Computed values

Formula; Method; Remark; Result
amorphous Ge5Se50Te45; r2SCAN+rVV10; a learned potential made the glass; "dens. 5.017 g/cm^3; Young's modulus 16.1 GPa; average coordination number 2.15; mean bond length 2.572 angstrom; formation energy per atom 0.0583 eV/atom"
a-Fe38Co29B22Ta11; DFT (r2SCAN); a learned potential made the glass; "dens. 9.316 g/cm^3; average coordination number 12.0; mean bond length 2.480 angstrom; formation energy per atom -0.0156 eV/atom"
a-Co82B10Fe8; DFT (r2SCAN); a learned potential made the glass; "dens. 8.521 g/cm^3; average coordination number 12.4; mean bond length 2.461 angstrom; formation energy per atom 0.0742 eV/atom"
a-Ni50B38W12; DFT (r2SCAN); a learned potential made the glass; "dens. 9.792 g/cm^3; average coordination number 11.3; mean bond length 2.348 angstrom; formation energy per atom -0.112 eV/atom"
non-crystalline Se62Sb31Ge7; r2SCAN+rVV10; a learned potential made the glass; "dens. 5.050 g/cm^3; Young's modulus 19.9 GPa; average coordination number 2.56; mean bond length 2.588 angstrom; formation energy per atom -0.196 eV/atom"
non-crystalline SiO2-CaO-Al2O3 (molar ratio 72.9:22.9:4.2); r2SCAN+rVV10; a learned potential made the glass; "dens. 2.529 g/cm^3; Young's modulus 68.4 GPa; average number of nearest neighbors per cation 4.48; mean bond length 1.870 angstrom; formation energy per atom -3.08 eV/atom"
amorphous As50Sb9Sn9Te32; r2SCAN+rVV10; a learned potential made the glass; "dens. 5.586 g/cm^3; Young's modulus 26.6 GPa; average coordination number 2.84; mean bond length 2.696 angstrom; formation energy per atom 0.0624 eV/atom"
amorphous Ni50Au40P10; DFT (r2SCAN); a learned potential made the glass; "dens. 13.35 g/cm^3; average coordination number 11.5; mean bond length 2.634 angstrom; formation energy per atom -0.0453 eV/atom"
non-crystalline SiO2-Na2O-Al2O3 (molar ratio 73.4:13.9:12.7); r2SCAN+rVV10; a learned potential made the glass; "dens. 2.387 g/cm^3; Young's modulus 62.6 GPa; average number of nearest neighbors per cation 4.29; mean bond length 1.874 angstrom; formation energy per atom -2.92 eV/atom"
non-crystalline ZnO-GeO2-In2O3 (molar ratio 70.8:25:4.2); r2SCAN+rVV10; a learned potential made the glass; "dens. 5.279 g/cm^3; Young's modulus 83.1 GPa; average number of nearest neighbors per cation 4.32; mean bond length 1.954 angstrom; formation energy per atom -1.65 eV/atom"
a-Zr73Cu27; DFT (r2SCAN); a learned potential made the glass; "dens. 6.914 g/cm^3; average coordination number 12.2; mean bond length 3.054 angstrom; formation energy per atom 0.0188 eV/atom"
amorphous Si oxynitride with 22% N; r2SCAN+rVV10; a learned potential made the glass; "dens. 2.451 g/cm^3; Young's modulus 104 GPa; average number of nearest neighbors per cation 3.99; mean bond length 1.657 angstrom; formation energy per atom -2.45 eV/atom"
a-Mo61Ti26Al13; DFT (r2SCAN); a learned potential made the glass; "dens. 7.668 g/cm^3; average coordination number 12.7; mean bond length 2.872 angstrom; formation energy per atom 0.0920 eV/atom"
amorphous Zr75Ti25 oxide; r2SCAN+rVV10; a learned potential made the glass; "dens. 5.141 g/cm^3; Young's modulus 141 GPa; average number of nearest neighbors per cation 6.36; mean bond length 2.093 angstrom; formation energy per atom -3.58 eV/atom"
a-Fe70Co15B10Si5; DFT (r2SCAN); a learned potential made the glass; "dens. 7.487 g/cm^3; average coordination number 12.3; mean bond length 2.517 angstrom; formation energy per atom 0.0269 eV/atom"
non-crystalline Te50S28Si22; r2SCAN+rVV10; a learned potential made the glass; "dens. 3.974 g/cm^3; Young's modulus 15.3 GPa; average coordination number 2.48; mean bond length 2.430 angstrom; formation energy per atom -0.224 eV/atom"